With r2SCAN meta-GGA, we obtain for Ag substituting for Pt in ThPt4Ge12 [Im-3] (1 in 8) an energy of substitution of 2.11 eV.

Calculations on neutral interstitial Ca in AsCaMn2N [No. 63] (cell size N_atoms = 30) with DFT (PBEsol) yield a calculated electronic gap between occupied and empty levels of 0.000 eV.

Calculations on ordered MoAs1.5P0.5 [No. 1] with DFT-LDA (remark: doubtful: it includes the strain energy of another functional's geometry) yield a formation energy per atom of -0.30 eV per atom.

Calculations on La4Cu3S4O4 [Fmm2] with r2SCAN meta-GGA yield a cell length a of 8.008 Å, a unit-cell edge length b of 8.008 Å and a c of 16.64 Å.

Calculations on the Ag2Al(100) surface [No. 129] (thickness t = 10.0 Å) with r2SCAN+rVV10 yield a γ_surf of 1.28 J/m².

Calculations on Zr substituting for Ta in RuTa3 [No. 223] (1 of 24 replaced) with MACE-MPA-0 (machine-learned potential) yield an energy of substitution of 0.39 eV.

With HSE06 hybrid DFT, we obtain for the (001) surface of HT-TiPtGe [Pnma] (11.2 Å film) (remark: doubtful: it includes the strain energy of another functional's geometry) a γ_surf of 2.20 J/m².

With DFT (PBEsol), we obtain for AlMnRuTi [No. 216] a net magnetic moment μ of 0.48 μB/atom.

Calculations on Y substituting for Ca in AuCaCuLa [No. 216] (1 of 8 replaced) with PET-OMat-S (machine-learned potential) yield an energy of substitution of -0.05 eV.

Calculations on a neutral vacancy on the Sn sublattice in Au2BaSbSn [No. 119] (cell size N_atoms = 25) with r2SCAN+SOC yield an average DOS within approximately ±0.4 eV of the Fermi level of 0.372 states/eV per atom.

Calculations on Pd4Pt4Zn [No. 139] with vdW-DF2 yield an average DOS within approximately ±0.2 eV of the Fermi level of 1.164 states/eV per atom.

Calculations on the Ta2Te4Ti(110) surface [No. 12] (thickness t = 6.9 Å) with r2SCAN meta-GGA (remark: doubtful: it includes the strain energy of another functional's geometry) yield a γ_surf of 0.64 J/m².

Calculations on Cd2S2Se3TeZn4 [No. 5] with DFT-LDA (remark: doubtful: it includes the strain energy of another functional's geometry) yield an enthalpy of mixing ΔH_mix from the C222 end members CdZn2STe2 and CdZn2SSe2 of 8.407 meV per atom.

Calculations on Co2Cu2MoNi8W3 [No. 139] with DFT (PBEsol) yield a crystal density of 12.08 g/cm3, a mean nearest-neighbour (NN) spacing of 2.543 Å, a cell length a of 5.089 Å, a c of 14.45 Å, an average distance from W to its 12 nearest neighbors of 2.549 Å and an average distance from Mo to its 12 nearest neighbors of 2.545 Å.

With TASK, we obtain for Cd2Pb4Se5Te [No. 164] a harmonic average of the effective mass of holes over crystal directions of 0.258 m₀.

Calculations on Pb substituting for As (4-fold site) in As3Ca2Rh4Ti [No. 115] (1 of 9 replaced) with HSEsol yield an average DOS within approximately ±0.4 eV of the Fermi level of 0.434 states/eV per atom.

With LDA (VWN), we obtain for MnFe4 [R-3m] an average DOS within approximately ±0.2 eV of the Fermi level of 1.203 states/eV per atom, a DOS spin polarization near E_F of 45.03 % and a maximum local spin moment of 1.985 μ_B.

With optPBE-vdW, we obtain for a (311)-oriented surface of awaruite (FeNi3) (thickness t = 6.3 Å) a calculated energy gap of 0.00 eV.

Calculations on the Y2Zn3Zr(10-10) surface [No. 164] (thickness t = 8.4 Å) with AM05 (remark: doubtful: it includes the strain energy of another functional's geometry) yield a γ_surf of 1.58 J/m².

Calculations on As substituting for S (site 1 of 2) in ordered ZnS0.5Te0.5 [No. 160] (1 of 8 replaced) with DFT (PBEsol) yield an energy of substitution of 1.64 eV.

Calculations on neutral antisite Y on the Sn sublattice (9-fold site) in La2O2Sn3Y4 [No. 139] (33-atom cell, chemical potentials of the pure elements) with HSE06 hybrid DFT (remark: doubtful: it includes the strain energy of another functional's geometry) yield an E_form of 3.98 eV.

With DFT (PBEsol), we obtain for ordered PdIn0.5Ga0.5 [No. 194] (remark: without LO-TO splitting) a top zone-centre optical mode of 216 cm⁻¹.

Calculations on the ClCsHORb(010) surface [No. 8] (thickness t = 10.8 Å) with N12 (remark: doubtful: it includes the strain energy of another functional's geometry) yield a γ_surf of 0.28 J/m².

Calculations on CoNi2Te2 [No. 72] with MACE-MPA-0 (machine-learned potential) yield an average volume per atom of 16.3 Å^3/atom.

With DFT (PBEsol), we obtain for Mo2N4NbRu [No. 156] an average DOS within approximately ±0.4 eV of the Fermi level of 0.520 states/eV per atom.

Calculations on Co3GeScU [No. 186] with HSE06 hybrid DFT yield an average volume per atom of 13.9 Å^3/atom.

Calculations on P substituting for Te (site 2 of 2) in S2SeSn6Te3 [No. 12] (1 of 9 replaced) with r2SCAN meta-GGA (remark: doubtful: the cells may differ in a second way, such as a distortion that only some of them made, so their differences needn't come from the stated change) yield an energy of substitution of 0.53 eV.

With DFT (PBEsol), we obtain for ordered K1.75Li0.25O [No. 215] an average volume per atom of 19.8 Å^3/atom.

With r2SCAN meta-GGA, we obtain for the CsO4OsRb(100) surface [No. 82] (thickness t = 13.2 Å) a γ_surf of 0.17 J/m².

With WC, we obtain for the (010) surface of Sc3NiZn2 [Cmmm] (13.7 Å film) (remark: doubtful: it includes the strain energy of another functional's geometry) a γ_surf of 1.46 J/m².

With DFT-LDA, we obtain for V2PdNi [Cmmm] a calculated energy gap of 0.00 eV.

With HSE06 hybrid DFT, we obtain for Sb substituting for Se in Cd2MgSSe2 [No. 44] (1 of 10 replaced) a calculated largest gap near E_F of 0.860 eV, a calculated electronic gap between occupied and empty levels of 0.860 eV, a total spin moment per cell of 1 μ_B and a maximum local spin moment of 0.318 μ_B.